Calculated properties

crystal	case	functional	remark	result
diamond (C)	nitrogen–aluminum defect pair (N<sub>C</sub>–Al<sub>C</sub>), charge +1, spin 1/2, about Cs symmetry, nucleus: C with 3 C at 1.49 to 1.51 Å and 1 Al at 1.79 Å, with the most spin, mean of 2 alike	PBEsol on HSE06 geometries	probably depends on the cell's size	¹³C isotropic hyperfine parameter a<sub>iso</sub> 9.43 MHz; axial component b of the carbon-13 hyperfine tensor (A∥ = a + 2b) 14.7 MHz; site spin magnetisation (Voronoi-cell integration) 0.117 electrons
4H-SiC	titanium–silicon defect pair (Ti<sub>Si</sub>–Si<sub>C</sub>), 4H polytype, charge +1, spin 1/2, on the quasi-cubic site of C and the quasi-cubic site of Si, about C3v symmetry, nucleus: C with 3 Si at 1.86 to 1.90 Å and 1 Ti at 1.97 Å, 3.02 Å from the atom with the most spin, mean of 3 alike	HSE06	-	¹³C isotropic hyperfine parameter a<sub>iso</sub> 6.07 MHz; axial component b of the carbon-13 hyperfine tensor (A∥ = a + 2b) 4.54 MHz; site spin magnetisation (Voronoi-cell integration) 0.039 electrons; local s-channel spin population (PAW-sphere projection) 0.001 electrons; site-projected net spin of p character (PAW sphere) 0.020 electrons